{"formula": "SrYAgTe2Se", "sg": "Cmcm", "xc": "r²SCAN + SOC", "spin splitting of the valence band [meV]": 0.00, "valence-band spin-splitting coefficient α [eV Å]": 0.00, "conduction-band spin splitting [meV]": 0.00, "conduction-band spin-splitting coefficient α [eV Å]": 0.00}
{"formula": "weberite-type Na2MgScF7", "xc": "r²SCAN + SOC", "spin splitting of the valence band [meV]": 0.00, "valence-band spin-splitting coefficient α [eV Å]": 0.00, "conduction-band spin splitting [meV]": 0.00, "conduction-band spin-splitting coefficient α [eV Å]": 0.00}
{"formula": "AgHg(BF4)F2", "sg": "P1", "xc": "r²SCAN + SOC", "spin splitting of the valence band [meV]": 70, "conduction-band spin splitting [meV]": 0.00}
{"formula": "CaAsS3", "sg": "P2_1/c", "xc": "r²SCAN + SOC", "spin splitting of the valence band [meV]": 0.00, "valence-band spin-splitting coefficient α [eV Å]": 0.00, "conduction-band spin splitting [meV]": 0.00, "conduction-band spin-splitting coefficient α [eV Å]": 0.00}
{"formula": "NaInBr2", "sg": "Fd-3m", "xc": "r²SCAN + SOC", "spin splitting of the valence band [meV]": 0.00, "valence-band spin-splitting coefficient α [eV Å]": 0.00, "conduction-band spin splitting [meV]": 0.00, "conduction-band spin-splitting coefficient α [eV Å]": 0.00}
{"formula": "BaCaCdAs2", "sg": "Cmc21", "xc": "r²SCAN + SOC", "spin splitting of the valence band [meV]": 17, "valence-band spin-splitting coefficient α [eV Å]": 0.45, "conduction-band spin splitting [meV]": 0.00}
{"formula": "AgV2F11", "sg": "I4/mcm", "xc": "r²SCAN + SOC", "spin splitting of the valence band [meV]": 0.00, "valence-band spin-splitting coefficient α [eV Å]": 0.00, "conduction-band spin splitting [meV]": 0.00, "conduction-band spin-splitting coefficient α [eV Å]": 0.00}
{"formula": "α-cristobalite SiO2", "sg": "P4_12_12", "xc": "r²SCAN + SOC", "spin splitting of the valence band [meV]": 0.00, "conduction-band spin splitting [meV]": 0.00}
{"formula": "C26H20B2F8N8Pd", "sg": "P-1", "xc": "r²SCAN + SOC", "spin splitting of the valence band [meV]": 0.00, "valence-band spin-splitting coefficient α [eV Å]": 0.00, "conduction-band spin splitting [meV]": 0.00, "conduction-band spin-splitting coefficient α [eV Å]": 0.00}
{"formula": "Ag2GeSe2S", "sg": "Cmc21", "xc": "r²SCAN + SOC", "spin splitting of the valence band [meV]": 12, "valence-band spin-splitting coefficient α [eV Å]": 0.09, "conduction-band spin splitting [meV]": 3, "conduction-band spin-splitting coefficient α [eV Å]": 0.27}
{"formula": "NaSF5", "sg": "Pnma", "xc": "r²SCAN + SOC", "spin splitting of the valence band [meV]": 0.00, "valence-band spin-splitting coefficient α [eV Å]": 0.00, "conduction-band spin splitting [meV]": 0.00, "conduction-band spin-splitting coefficient α [eV Å]": 0.00}
{"formula": "BaAs2S4", "sg": "Cc", "xc": "r²SCAN + SOC", "spin splitting of the valence band [meV]": 0.00, "valence-band spin-splitting coefficient α [eV Å]": 0.07, "conduction-band spin splitting [meV]": 3, "conduction-band spin-splitting coefficient α [eV Å]": 0.11}